{"formula": "LaxY1−xVO3 (x = 0.75)", "sg": "#14", "case": "random solid solution", "xc": "r2SCAN+U", "average sphere-integrated spin moment magnitude per V atom [μ_B]": 1.49}
{"formula": "Sb1.25Cr0.75S3", "sg": "P1", "case": "random alloy", "xc": "r2SCAN+rVV10", "remark": "The cell didn't keep the structure that is given, since its atoms moved up to 1.1 Å from their sites, so its values are those of a distorted form", "average sphere-integrated spin moment magnitude per Cr atom [μ_B]": 2.84, "average sphere-integrated spin moment magnitude per S atom [μ_B]": 0.06}
{"formula": "ScxCr1−xN (x = 0.5)", "sg": "#225", "case": "random solid solution", "xc": "r²SCAN", "average sphere-integrated spin moment magnitude per Cr atom [μ_B]": 2.36}
{"formula": "Bi2Fe3.5Al0.5O9", "sg": "Pbam", "case": "random alloy", "xc": "r2SCAN+U", "average sphere-integrated spin moment magnitude per Fe atom [μ_B]": 3.82, "average sphere-integrated spin moment magnitude per O atom [μ_B]": 0.06}
{"formula": "ZrxW1−xS2 (x = 0.619)", "sg": "#164", "case": "random solid solution", "xc": "r2SCAN+rVV10", "average sphere-integrated spin moment magnitude per W atom [μ_B]": 0.24}
{"formula": "Ag2Zn0.5Fe0.5SiS4", "sg": "#7", "case": "random solid solution", "xc": "r²SCAN", "average sphere-integrated spin moment magnitude per Fe atom [μ_B]": 3.26}
{"formula": "(GaxGd1−x)2O3 (x = 0.9165)", "sg": "#12", "case": "random solid solution", "xc": "r²SCAN", "average sphere-integrated spin moment magnitude per Gd atom [μ_B]": 6.79}
{"formula": "GdVxCr1−xO3 (x = 0.25)", "sg": "#62", "case": "random solid solution", "xc": "r2SCAN+U", "average sphere-integrated spin moment magnitude per Gd atom [μ_B]": 6.85, "average sphere-integrated spin moment magnitude per Cr atom [μ_B]": 2.37, "average sphere-integrated spin moment magnitude per V atom [μ_B]": 1.46}
{"formula": "NixMn1−xO (x = 0.5)", "sg": "#225", "case": "random solid solution", "xc": "r2SCAN+U", "average sphere-integrated spin moment magnitude per Mn atom [μ_B]": 4.17, "average sphere-integrated spin moment magnitude per Ni atom [μ_B]": 1.65}
{"formula": "InxRh1−xN (x = 0.875)", "sg": "#186", "case": "random solid solution", "xc": "r²SCAN", "average sphere-integrated spin moment magnitude per Rh atom [μ_B]": 0.37}
{"formula": "W0.875Cr0.125Te2", "sg": "P63/mmc", "case": "random alloy", "xc": "r2SCAN+rVV10", "average sphere-integrated spin moment magnitude per Cr atom [μ_B]": 2.46, "average sphere-integrated spin moment magnitude per W atom [μ_B]": 0.10}
{"formula": "SrHfxRu1−xO3 (x = 0.25)", "sg": "#140", "case": "random solid solution", "xc": "r²SCAN", "remark": "The cell didn't keep the structure that is given, since the atoms of one kind of site moved 0.23 Å together, so its values are those of a distorted form", "average sphere-integrated spin moment magnitude per Ru atom [μ_B]": 1.12, "average sphere-integrated spin moment magnitude per O atom [μ_B]": 0.12}
{"formula": "Zn(VxAl1−x)2O4 (x = 0.875)", "sg": "#88", "case": "random solid solution", "xc": "r2SCAN+U", "average sphere-integrated spin moment magnitude per V atom [μ_B]": 1.50}
{"formula": "Ni0.75Cu2.25Pt", "sg": "Pm-3m", "case": "random alloy", "xc": "r²SCAN", "average sphere-integrated spin moment magnitude per Ni atom [μ_B]": 0.83, "average sphere-integrated spin moment magnitude per Pt atom [μ_B]": 0.11}
{"formula": "MoxMn1−xO2 (x = 0.5)", "sg": "#136", "case": "random solid solution", "xc": "r2SCAN+U", "average sphere-integrated spin moment magnitude per Mn atom [μ_B]": 3.43, "average sphere-integrated spin moment magnitude per Mo atom [μ_B]": 0.65, "average sphere-integrated spin moment magnitude per O atom [μ_B]": 0.05}
{"formula": "Sr2Cu0.75Pd0.25O3", "sg": "#71", "case": "random solid solution", "xc": "r²SCAN", "average sphere-integrated spin moment magnitude per Cu atom [μ_B]": 0.46}
{"formula": "Nb0.75Gd0.25B2", "sg": "P6/mmm", "case": "random alloy", "xc": "r²SCAN", "average sphere-integrated spin moment magnitude per Gd atom [μ_B]": 6.89}
{"formula": "Ni(TaxSb1−x)2O6 (x = 0.25)", "sg": "#136", "case": "random solid solution", "xc": "r2SCAN+U", "average sphere-integrated spin moment magnitude per Ni atom [μ_B]": 1.71}
{"formula": "FexZn1−xTa2O6 (x = 0.25)", "sg": "#136", "case": "random solid solution", "xc": "r2SCAN+U", "average sphere-integrated spin moment magnitude per Fe atom [μ_B]": 3.48}
{"formula": "V2.25Cr0.75S4", "sg": "#12", "case": "random solid solution", "xc": "r²SCAN", "average sphere-integrated spin moment magnitude per V atom [μ_B]": 1.80, "average sphere-integrated spin moment magnitude per Cr atom [μ_B]": 2.69}
{"formula": "LaVxCo1−xO3 (x = 0.75)", "sg": "#14", "case": "random solid solution", "xc": "r2SCAN+U", "average sphere-integrated spin moment magnitude per Co atom [μ_B]": 2.56, "average sphere-integrated spin moment magnitude per V atom [μ_B]": 1.24}
{"formula": "Ti0.5Cr1.5GeC", "sg": "P63/mmc", "case": "random alloy", "xc": "r²SCAN", "average sphere-integrated spin moment magnitude per Cr atom [μ_B]": 1.88, "average sphere-integrated spin moment magnitude per Ti atom [μ_B]": 0.08, "average sphere-integrated spin moment magnitude per Ge atom [μ_B]": 0.06}
{"formula": "Sc0.733Np0.267N", "sg": "Fm-3m", "case": "random alloy", "xc": "r²SCAN", "average sphere-integrated spin moment magnitude per Np atom [μ_B]": 2.67}
{"formula": "Co21Ge0.5W1.5B6", "sg": "Fm-3m", "case": "random alloy", "xc": "r²SCAN", "average sphere-integrated spin moment magnitude per Co atom [μ_B]": 1.28, "average sphere-integrated spin moment magnitude per W atom [μ_B]": 0.13, "average sphere-integrated spin moment magnitude per B atom [μ_B]": 0.07}
{"formula": "MgTiCrO4", "sg": "#1", "case": "random solid solution", "xc": "r2SCAN+U", "average sphere-integrated spin moment magnitude per Cr atom [μ_B]": 2.42, "average sphere-integrated spin moment magnitude per Ti atom [μ_B]": 0.66}
{"formula": "FexNi1−xB (x = 0.5)", "sg": "#63", "case": "random solid solution", "xc": "r²SCAN", "average sphere-integrated spin moment magnitude per Fe atom [μ_B]": 1.73}
{"formula": "Mo1.5Cr1.5Ge", "sg": "#223", "case": "random solid solution", "xc": "r²SCAN", "average sphere-integrated spin moment magnitude per Mo atom [μ_B]": 0.18, "average sphere-integrated spin moment magnitude per Cr atom [μ_B]": 1.97}
{"formula": "NiPt0.25Fe0.75", "sg": "P4/mmm", "case": "random alloy", "xc": "r²SCAN", "average sphere-integrated spin moment magnitude per Ni atom [μ_B]": 0.82, "average sphere-integrated spin moment magnitude per Fe atom [μ_B]": 3.07, "average sphere-integrated spin moment magnitude per Pt atom [μ_B]": 0.36}
{"formula": "Co2FeGa0.5Si0.5", "sg": "Fm-3m", "case": "random alloy", "xc": "r²SCAN", "average sphere-integrated spin moment magnitude per Co atom [μ_B]": 1.41, "average sphere-integrated spin moment magnitude per Fe atom [μ_B]": 3.01}
{"formula": "V0.75Ti0.25O2", "sg": "Pmma", "case": "random alloy", "xc": "r2SCAN+U", "remark": "The cell didn't keep the structure that is given, since the atoms of one kind of site moved 0.11 Å together, so its values are those of a distorted form", "average sphere-integrated spin moment magnitude per V atom [μ_B]": 0.81}
{"formula": "CaV1.5Al0.5O4", "sg": "P21/c", "case": "random alloy", "xc": "r2SCAN+U", "average sphere-integrated spin moment magnitude per V atom [μ_B]": 1.50}
{"formula": "GaxMo1−xAs (x = 0.933)", "sg": "#216", "case": "random solid solution", "xc": "r²SCAN", "average sphere-integrated spin moment magnitude per Mo atom [μ_B]": 1.22}